orthorhombic MgSn2O5 (Cmcm) by r2SCAN+rVV10 -> total magnetic moment per atom 0.0 μB/atom
rhombohedral Li3Nb3TeO12 (R3) by DD-r2SCANH with spin-orbit coupling -> calculated E_g 5.2 eV
rhombohedral LiSnP (R-3m) by HSE06 -> phonon mean free path at 50% cumulative lattice thermal conductivity at 300 K (BTE, HSE06) 23.4 nm, relative contribution of four-phonon processes to the scattering of heat-carrying modes at 300 K, from the Boltzmann transport equation with HSE06 7.9 %
orthorhombic Y2MnS4 (Cmc21) by r²SCAN -> heat of formation -2.0 eV per atom
SrLaZnRuO6 (Pc) by Boltzmann equation in r2SCAN -> Wigner coherence term as a fraction of the total lattice thermal conductivity at 300 K (r2SCAN, Boltzmann transport) 15.74 %, mode-averaged phonon linewidth normalized by frequency at 300 K with the r2SCAN meta-GGA 3.2 %
orthorhombic La3AuO (Pnma) by r²SCAN -> V/N 26 Å^3/atom
Au3GeP7 (P21/m) by HSE06 -> phonon mean free path at 50% cumulative lattice thermal conductivity at 300 K (BTE, HSE06) 43.1 nm, relative contribution of four-phonon processes to the scattering of heat-carrying modes at 300 K, from the Boltzmann transport equation with HSE06 12.2 %
monoclinic Sr3Ge2As4 (P21/c) by r2SCAN+rVV10 -> modulus of rigidity (G) 33 GPa, E 82 GPa